Simulation summary

| Formula | Symmetry | Method | Result |
|---|---|---|---|
| C6H14N4O8S2 | Cc, #9 | r2SCAN + spin-orbit coupling | spin-orbit-induced spin splitting in the valence band 0.00 meV; conduction-band spin splitting Δ_c 0.00 meV |
| Hf3Ir2Au3 | P-62m, #189 | r2SCAN | reflectance (λ = 450 nm) 48 %; reflectance (λ = 550 nm) 47 %; reflectance (λ = 633 nm) 55 %; reflectance (λ = 650 nm) 55 % |
| CdZnS2 | Pmn21, #31 | r2SCAN | elastic stiffness constant C44 21.6 GPa; elastic stiffness constant C55 20.4 GPa; elastic stiffness constant C66 23.3 GPa |
| IrCu7 | Fm-3m, #225 | r2SCAN | shortest Cu–Cu bond length 2.56 angstrom; d_NN(Ir–Cu) 2.56 angstrom |
| Cd4Te3Se | R3m, #160 | GW (G0W0@r2SCAN) | calculated E_g^dir 1.39 eV; Z factor at the valence band edge 0.77; quasi-particle pole strength at the conduction band bottom 0.80; calculated band gap in the presence of spin-orbit coupling 1.13 eV; calculated E_g^dir (with SOC) 1.13 eV |
| Cu2Ta4O11 | C2/c, #15 | r2SCAN shifted to the HSE06 gap | real part of the refractive index for E ∥ b at 589 nm 2.33; a-axis refractive index at 589 nm 2.33; refractive index n for 589 nm light polarised normal to (001) 2.49 |
| In2Ga17 | R-3m, #166 | r2SCAN | real dielectric function ε_1(633 nm) -50; imaginary dielectric function ε_2(633 nm) 24 |
| Ho2Co3Ge5 | C2/c | r2SCAN | bare plasma frequency ω_pl 2.37 eV; root-mean-square Fermi velocity 2.87 ×10⁵ m/s; ρ_0λ product 29.1 ×10⁻¹⁶ Ω m²; ω_p,min 2.20 eV; largest principal plasma frequency 2.54 eV; product of resistivity and electron mean free path along the most favourable axis 26.1 ×10⁻¹⁶ Ω m² |
| PuO(AsO4) | C2/c | r2SCAN shifted to the HSE06 gap | long-wavelength index of refraction 1.99; clamped-ion dielectric permittivity ε(∞) 3.95; real refractive index (589 nm) 2.06; birefringence Δn at long wavelengths 0.223; birefringence at 589 nm 0.257; Abbe number V_d 16 |
| ZrAuGaSn | Pmmm, #47 | r2SCAN | C_abs/V of a small sphere in water (400–700 nm) 12 μm²/μm³; C_abs/V of a small sphere in water (700–1350 nm) 5.9 μm²/μm³ |
| C6H22Cl4N2Sn | P-1, #2 | r2SCAN+rVV10 | energy separation between the two highest valence bands 0.25 eV |
| CsUO3Br | P21/m, #11 | r2SCAN+rVV10 | ΔE_f -2.9 eV per atom |